[r2SCAN + T-matrix] ZnInGaO4 (space group R3m), Mn on Zn's site, ordered model, charge +3, 2 unpaired electrons (remark: not checked against measurements; the defect's scattering is probably a little low; a charged defect's resonance can depend on the cell's size; leaves out scattering by the defect's spin or reorientation; the real, disordered material conducts heat much less well): lowest resonant phonon-scattering frequency (sharp or broad, from the scattering phase shifts) = 2.1 THz
[r2SCAN + T-matrix] α-Ga2O3 (space group R-3c), As on Ga's site, neutral (remark: not checked against measurements): lowest resonant phonon-scattering frequency (sharp or broad, from the scattering phase shifts) = 2.9 THz
[r2SCAN + T-matrix] zinc-blende silicon carbide, Na-on-Si substitution, neutral, 3 unpaired electrons (remark: not checked against measurements; leaves out scattering by the defect's spin or reorientation; the change in the bonds probably reaches beyond the atoms calculated): lowest resonant phonon-scattering frequency (sharp or broad, from the scattering phase shifts) = 5.2 THz
[PBEsol (partly with r2SCAN force constants) + T-matrix] zinc-blende GeSi (space group F-43m), interstitial O, ordered model, neutral (remark: not checked against measurements; from a small supercell, whose images affect the defect strongly; the real, disordered material conducts heat much less well; rough, as an atom is too loosely held to be harmonic): lowest resonant phonon-scattering frequency (sharp or broad, from the scattering phase shifts) = 0.83 THz
[HSE06 (partly with r2SCAN force constants) + T-matrix] rutile tin dioxide, In-on-Sn substitution, charge -1 (remark: not checked against measurements; the defect's scattering is probably a little low; a charged defect's resonance can depend on the cell's size): lowest resonant phonon-scattering frequency (sharp or broad, from the scattering phase shifts) = 7.2 THz
[HSE06 (partly with r2SCAN force constants) + T-matrix] c-boron nitride, W in an interstitial position, neutral (remark: not checked against measurements; from a small supercell, whose images affect the defect strongly): lowest resonant phonon-scattering frequency (sharp or broad, from the scattering phase shifts) = 5.0 THz
[PBEsol (partly with r2SCAN force constants) + T-matrix] wurtzite ZnO (space group P63mc), interstitial N, charge +1, 2 unpaired electrons (remark: not checked against measurements; the defect's scattering is probably a little low; a charged defect's resonance can depend on the cell's size; leaves out scattering by the defect's spin or reorientation; from a small supercell, whose images affect the defect strongly): lowest resonant phonon-scattering frequency (sharp or broad, from the scattering phase shifts) = 2.5 THz
[r2SCAN + T-matrix] monoclinic hafnia, As-on-O substitution, threefold O site, charge +5, As relaxed off the site, like an interstitial beside a vacancy (remark: not checked against measurements; the defect's scattering is probably a little low; a charged defect's resonance can depend on the cell's size; the host's anharmonic force constants fit less well than usual): lowest resonant phonon-scattering frequency (sharp or broad, from the scattering phase shifts) = 1.8 THz
[PBEsol (partly with r2SCAN force constants) + T-matrix] cubic BAs (space group F-43m), H on As's site, neutral, H relaxed off the site (remark: not checked against measurements; from a small supercell, whose images affect the defect strongly): lowest resonant phonon-scattering frequency (sharp or broad, from the scattering phase shifts) = 6.7 THz
[HSE06 (partly with r2SCAN force constants) + T-matrix] InN (indium nitride), W-on-In substitution, charge +3 (remark: not checked against measurements; the defect's scattering is probably a little low; a charged defect's resonance can depend on the cell's size; from a small supercell, whose images affect the defect strongly): lowest resonant phonon-scattering frequency (sharp or broad, from the scattering phase shifts) = 4.9 THz
[r2SCAN + T-matrix] GaN (gallium nitride), Na-on-Ga substitution, charge +1, 3 unpaired electrons (remark: not checked against measurements; the defect's scattering is probably a little low; a charged defect's resonance can depend on the cell's size; leaves out scattering by the defect's spin or reorientation; the change in the bonds probably reaches beyond the atoms calculated; sensitive to a small gap between the defect's levels): lowest resonant phonon-scattering frequency (sharp or broad, from the scattering phase shifts) = 3.7 THz
[PBEsol (partly with r2SCAN force constants) + T-matrix] C (space group Fd-3m), interstitial B, charge +1 (remark: not checked against measurements; from a small supercell, whose images affect the defect strongly): lowest resonant phonon-scattering frequency (sharp or broad, from the scattering phase shifts) = 8.1 THz
[HSE06 (partly with r2SCAN force constants) + T-matrix] ZnTe (zinc telluride), Zn vacancy, charge -2 (remark: not checked against measurements; the defect's scattering is probably a little low; a charged defect's resonance can depend on the cell's size; a lower structure may have been missed; this charge state may not be the stable one): lowest resonant phonon-scattering frequency (sharp or broad, from the scattering phase shifts) = 2.4 THz
[PBEsol (partly with r2SCAN force constants) + T-matrix] InP (indium phosphide), Ru-on-In substitution, charge +1 (remark: not checked against measurements; the defect's scattering is probably a little low; a charged defect's resonance can depend on the cell's size; from a small supercell, whose images affect the defect strongly): lowest resonant phonon-scattering frequency (sharp or broad, from the scattering phase shifts) = 2.2 THz
[PBEsol (partly with r2SCAN force constants) + T-matrix] zinc-blende GaAs (space group F-43m), Ni on Ga's site, charge -1, 2 unpaired electrons (remark: not checked against measurements; the defect's scattering is probably a little low; a charged defect's resonance can depend on the cell's size; leaves out scattering by the defect's spin or reorientation; from a small supercell, whose images affect the defect strongly; sensitive to a small gap between the defect's levels): lowest resonant phonon-scattering frequency (sharp or broad, from the scattering phase shifts) = 1.2 THz
[r2SCAN + T-matrix] zinc-blende boron phosphide (space group F-43m), W-on-B substitution, charge -1 (remark: not checked against measurements): lowest resonant phonon-scattering frequency (sharp or broad, from the scattering phase shifts) = 3.3 THz
[PBEsol (partly with r2SCAN force constants) + T-matrix] AlN (aluminum nitride), Ir-on-Al substitution, charge -1, 3 unpaired electrons (remark: not checked against measurements; the defect's scattering is probably a little low; a charged defect's resonance can depend on the cell's size; leaves out scattering by the defect's spin or reorientation): lowest resonant phonon-scattering frequency (sharp or broad, from the scattering phase shifts) = 1.7 THz
[PBEsol (partly with r2SCAN force constants) + T-matrix] InAs (indium arsenide), Sc-on-In substitution, neutral (remark: not checked against measurements; the host's gap nearly or wholly closes in this functional): lowest resonant phonon-scattering frequency (sharp or broad, from the scattering phase shifts) = 2.2 THz
[r2SCAN + T-matrix] β-Si3N4 (space group P63/m), vacancy on Si's site, charge -4 (remark: not checked against measurements; the defect's scattering is probably a little low; a charged defect's resonance can depend on the cell's size; this method makes the pure crystal's conductivity far too high; a lower structure may have been missed; this charge state may not be the stable one): lowest resonant phonon-scattering frequency (sharp or broad, from the scattering phase shifts) = 5.2 THz
[HSE06 (partly with r2SCAN force constants) + T-matrix] Si (silicon), substitutional Ru impurity, neutral (remark: not checked against measurements; from a small supercell, whose images affect the defect strongly): lowest resonant phonon-scattering frequency (sharp or broad, from the scattering phase shifts) = 2.8 THz
[PBEsol (partly with r2SCAN force constants) + T-matrix] bixbyite In2O3 (space group Ia-3), Sr on In's site, S6-symmetric In site, charge -1 (remark: not checked against measurements; the defect's scattering is probably a little low; a charged defect's resonance can depend on the cell's size): lowest resonant phonon-scattering frequency (sharp or broad, from the scattering phase shifts) = 1.9 THz
[PBEsol (partly with r2SCAN force constants) + T-matrix] zinc-blende aluminum phosphide, Ge-on-P substitution, charge -1 (remark: not checked against measurements; the defect's scattering is probably a little low; a charged defect's resonance can depend on the cell's size): lowest resonant phonon-scattering frequency (sharp or broad, from the scattering phase shifts) = 2.8 THz
[r2SCAN + T-matrix] MgO (magnesium oxide), Ca-on-Mg substitution, neutral (remark: not checked against measurements): lowest resonant phonon-scattering frequency (sharp or broad, from the scattering phase shifts) = 11 THz
[r2SCAN + T-matrix] ZnSe (zinc selenide), P-on-Se substitution, charge -1 (remark: not checked against measurements; the defect's scattering is probably a little low; a charged defect's resonance can depend on the cell's size): lowest resonant phonon-scattering frequency (sharp or broad, from the scattering phase shifts) = 2.9 THz